Computed values

* an O dangling bond (backed by two Hf) with added H near the interface of amorphous HfO2 on monolayer WSe2, 1.5 Å into the amorphous HfO2 from interface 1: HISS (remark: one site in one model; shallow levels aren't counted; a lower structure may be missing) thermodynamically stable charge state over the entire 1L-WSe$_2$ band gap 0.00 e